With DFT-HSE06, we obtain for NaBiHf2O6 (Pc) a calculated E_g^dir of 5.01 eV.
Calculations on RbCuZnS₂ (I4̄m2) with DFT-r2SCAN yield a calculated E_g^dir of 1.64 eV.
With r²SCAN+rVV10, we obtain for anti-Ruddlesden-Popper Sr4P2O (I4/mmm) a calculated E_g^dir of 1.60 eV.
With DFT-HSE06, we obtain for Tl2BiF5 (P21/m) a calculated E_g^dir of 4.49 eV.
With DFT-r2SCAN, we obtain for Li₂SrEuBi₂ (P3̄m1) a calculated E_g^dir of 0.37 eV.
With DFT-HSE06, we obtain for AsI₂F₃ (I4̄) a calculated E_g^dir of 2.18 eV.
Calculations on reidite (zirconium(IV) silicate) (I4₁/a) with DFT-HSE06 yield a calculated E_g^dir of 6.14 eV, a calculated density of 5.19 g cm⁻³ and a decomposition energy ΔE_d (compound minus competing phases) of 78 meV/atom. When ZrSiO4 (I41/a) is measured, the density is 5.19 g/cm³ (scheelite type).
With HSEsol, we obtain for CaP (calcium monophosphide) (P6̄2m) a calculated E_g^dir of 1.65 eV, a calculated density of 2.51 g cm⁻³ and a decomposition energy ΔE_d (compound minus competing phases) of -32 meV/atom.
Calculations on K₂MnPdCl₆ (P2₁/c) with r²SCAN+U yield a calculated E_g^dir of 1.13 eV.
With r²SCAN+U, we obtain for LiNbO3-type manganese metatitanate a calculated E_g^dir of 2.39 eV.
With DFT-HSE06, we obtain for PbLa₂I₂ (R3̄m) a calculated E_g^dir of 0.74 eV.
With DFT-HSE06, we obtain for matlockite-type barium fluoride iodide a calculated E_g^dir of 4.92 eV.
Calculations on BaSb2O4 (Pccn) with DFT-HSE06 yield a calculated E_g^dir of 2.52 eV.
Calculations on Na₂BiAuO₄ (C2/m) with DFT-r2SCAN yield a calculated E_g^dir of 0.60 eV.
With DFT-HSE06, we obtain for LaVTeO₆ (P4̄2₁m) a calculated E_g^dir of 4.16 eV.
Calculations on SnSeS (P3m1) with DFT-HSE06 yield a calculated E_g^dir of 2.18 eV.